Simulation summary

- BaCo2F6 (No. 162): HSE electronic permittivity 2.17, refractive index 1.47, birefringence 0.016, reflectance below the gap 0.037, electronic polarisability 9.49 Å³ per formula unit
- RbPSeS2 (No. 71), at 300 K: r2SCAN+rVV10 lattice thermal conductivity within one 100 nm grain (a) 1.0 W/(m K), lattice thermal conductivity within one 100 nm grain (b) 0.32 W/(m K), lattice thermal conductivity within one 100 nm grain (c) 0.50 W/(m K)
- SrTcO3 (Pnma): r²SCAN energy above hull 0.0 meV/atom, cohesive energy 5.74 eV/atom, density 6.27 g/cm³
- GaSnO(BO3) (No. 62), at 600 K: r²SCAN lattice thermal conductivity 2.7 W/(m K), isotopically pure lattice thermal conductivity 2.8 W/(m K), lattice thermal conductivity in 100 nm grains 2.1 W/(m K), lattice thermal diffusivity 0.91 mm²/s, isochoric heat capacity 2.99 MJ/(m³ K), heat capacity weighted anharmonic linewidth percent of frequency 4.1